First-principles data

Q: What does PBE give for δ′-Ti2N (I41/amd, #141)?
A: The density of states within about 0.2 eV of the Fermi level is 0.419 states/eV per atom.

Task: estimate the PBE result for hexagonal Mn3Fe3Sn2 (P-6m2, #187) (biaxial ε_∥ = +1%, (0001) plane).
Answer: density of states within about 0.2 eV of the Fermi level 0.728 states/eV per atom, spin polarisation near the Fermi level 30.18 % and largest spin moment on one atom 1.885 μB

Q: What does revPBE give for La2PdNiGa4 (Amm2) (-0.5% uniaxial strain along [010])?
A: The density of states within about 0.2 eV of the Fermi level is 0.682 states/eV per atom, the energy relative to the unstrained cell is 0.146 meV/atom and the uniaxial stress, positive in tension is -0.608 GPa.

Q: What does PBE+D3(BJ) give for hexagonal SiC (P-6m2, #187)?
A: The density of states within about 0.2 eV of the Fermi level is 0.287 states/eV per atom, the mean Fermi velocity is 10.71 10⁵ m/s and the energy relative to the P63mc (form 1) structure is 1262 meV/atom.

Task: estimate the LDA result for cubic ZnCNi3 (Pm-3m, #221).
Answer: density of states within about 0.2 eV of the Fermi level 0.807 states/eV per atom

Q: What does PBEsol give for hexagonal ZrN (P63/mmc, #194)?
A: The density of states within about 0.2 eV of the Fermi level is 0.274 states/eV per atom.

Task: estimate the PBE result for cubic Ce3Sn (Pm-3m, #221) (fixed La3Sn cell).
Answer: density of states within about 0.2 eV of the Fermi level 3.236 states/eV per atom, mean Fermi velocity 1.233 10⁵ m/s, spin polarisation near the Fermi level 51.74 % and largest spin moment on one atom 1.076 μB

Task: estimate the r²SCAN result for rhombohedral Ru3Co2Ga5 (R-3m, #166) (biaxial ε_∥ = +3%, (0001) plane) (remark: doubtful).
Answer: density of states within about 0.2 eV of the Fermi level 0.554 states/eV per atom